Calculated properties

atomic Br adsorbed on bare Mo(110), coverage 0.89 per nm²; rev-vdW-DF2; shortest bond from adsorbate Br to surface Mo 2.65 Å